At the r2SCAN+D3(BJ)-ATM level, triclinic Cu4Ge2Se5S in No. 1 shows a mixing enthalpy with respect to Cc Cu2GeSe3 and Cc Cu2GeS3 of 11.20 meV per atom.
At the r2SCAN+D3(BJ)-ATM level, triclinic Cu4Ge2SeS5 in No. 1 shows a mixing enthalpy with respect to Cc Cu2GeSe3 and Cc Cu2GeS3 of 7.949 meV per atom.